Computed values

amorphous 1:4:1 indium-gallium-zinc oxide, Zn atom (bonded to 5 O at 1.91 to 2.22 Å), defect-free, quenched sample 5 by LAK on r2SCAN geometries (remark: such values missed their lab check; a learned potential made the glass) -> ⁶⁷Zn quadrupolar coupling constant C_Q -14.9 MHz
amorphous In-Zn oxide (In:Zn = 1:1), Zn atom (bonded to 4 O; 3.48 Å from the defect) at interstitial H (charge -1; as a hydroxyl; nearest metals In at 2.6 Å, Zn at 2.6 Å, In at 2.6 Å, In at 2.9 Å and Zn at 2.9 Å) by r2SCAN (remark: such values missed their lab check; a learned potential made the glass; metals trap two of the electrons, and in HSE06 such forms are almost never as stable as charge +1; includes a lasting rearrangement of the glass) -> ⁶⁷Zn quadrupolar coupling constant C_Q 20.7 MHz, electric field gradient asymmetry parameter 0.44